Simulation summary

Compound  Symmetry  Case  Functional  Remark  Direct multiphonon capture cross-section at 300 K (electron capture at charge +2) [cm²]
wurtzite gallium mononitride  P6_3mc  substitutional S on the N site next to H in an interstitial position, net magnetization 0 μB (q = +2), 1 μB (q = +1)  r²SCAN + one-dimensional multiphonon theory with HSE06 coupling  one charge is never the lowest (negative U); the pair isn't bound at some charges; from an extrapolated curve; such values missed their lab check badly, and real capture can be far faster  5.2e-15